Computed values

Q: What does TPSS give for HfAg5 in P4/mmm?
A: The volume is 17.7 Å³/atom.

Task: estimate the r2SCAN meta-GGA result for orthorhombic copper zinc silicon sulfide (+1.5% uniaxial strain along [010]).
Answer: hole mass (harmonic mean over directions) 0.850 m_e, energy relative to the unstrained cell 1.165 meV/atom and uniaxial stress, positive in tension 1.460 GPa